First-principles data

When a surface Ge atom (bonded to H and 3 Ge; 2.1 Å below the surface's top heavy atom; one of 4 alike) of SH- and H-passivated Ge(100)-2×1 (one of each per dimer, SH lining one side of the row and H the other) is calculated with HSE06 ΔSCF on r2SCAN+rVV10 geometries (remark: its lab check passed, but had no case like this; a 3p hole stands in for the 3d one), the core-level Ge 3d5/2 binding energy (from the vacuum level, calibrated to one measured line) is 34.35 eV and the core-level Ge 3d5/2 binding-energy shift (relative to the substrate's own line) is 0.10 eV.
We ran optB88-vdW//rev-vdW-DF2 on an adlayer of CH3O on Al/Ir-terminated IrAl(110) (1.02 nm² cell) (remark: not checked against measurements) and found that its mean formation energy per adsorbate (1.0 per nm², against CH4(g), H2O(g) and H2(g)) is 0.20 eV, its mean formation energy per adsorbate (2.9 per nm², against CH4(g), H2O(g) and H2(g)) is 0.21 eV, its mean formation energy per adsorbate (3.9 per nm², against CH4(g), H2O(g) and H2(g)) is 0.25 eV and its mean formation energy per adsorbate (5.9 per nm², against CH4(g), H2O(g) and H2(g)) is 0.28 eV.
When the reaction Rh(hfac)(CO)2(g) + 5/4 N2H4(g) → Rh(s) + CF3CHO(g) + 2 HCN(g) + 3 CO(g) + 1/4 N2(g) + 3 HF(g) (hfac: hexafluoroacetylacetonate) is calculated with ωB97M(2) with measured sublimation enthalpies (remark: the same calculation in ωB97M-V missed its lab check), the reaction enthalpy at 298 K is 1.27 eV.
When Te on Se's site in free-standing monolayer 2H-WSe2 is calculated with r2SCAN+rVV10 (remark: a lower bound, as the guest's own compounds aren't counted; not checked against measurements), the formation energy when neutral (W-rich, with Te from solid Te) is 0.07 eV and the formation energy when neutral (Se-rich, with Te from solid Te) is 0.88 eV.